Simulation summary

## Pd3SeS5 in R3, no. 146, -2% equibiaxial strain in (0001)
v2-sregTM results
calculated band gap: 0.0 eV

## C14H10N4O4 in P-1, no. 2
HSE06+D3 results
calculated band gap: 4.3 eV

## PtHfSr2O6 in Fm-3m, no. 225, pressure: 10 GPa
WC results
calculated band gap: 2.2 eV

## Ag2SnCl6 in R-3, -1% biaxial strain in the (0001) plane
HSE06+D3(BJ) results
calculated band gap: 3.3 eV

## Sr4CaO5 in I4/m
MVS results
calculated band gap: 4.0 eV

## mercury(II) cyanamide (HgCN2) in P2_1/c, no. 14, -1% equibiaxial strain in (001)
HSE06 results
calculated band gap: 3.1 eV

## InAuPdZr in F-43m, no. 216, -2% equibiaxial strain in (111)
HSE06 results
calculated band gap: 0.0 eV

## C8H6O4S2W in P-1, no. 2, pressure: 1 GPa
r2SCAN0 results
calculated band gap: 3.3 eV

## Ca2ScO3F in P4/nmm
HSE06 results
calculated band gap: 5.3 eV

## Au2Mo in Immm, no. 71, at the lattice parameters of MoPd2
r2SCAN+D3(BJ) results
calculated band gap: 0.0 eV

## C3H3N7O3 in P-1, no. 2, -1.6% equibiaxial strain in (100)
HSE06+D3 results
calculated band gap: 4.4 eV

## ordered NiBr0.5Cl1.5 in P-1, no. 2, P-1-ordered, unlike-pair fraction 50%
PBEsol+DMFT results
calculated band gap: 3.5 eV